Computed values

[r2SCAN+rVV10] CsTlBe₂V₂O₈ (#164): calculated density = 4.90 g/cm3, ΔE vs. competing phases = 30 meV per atom, cohesive energy Ec = 5.63 eV/atom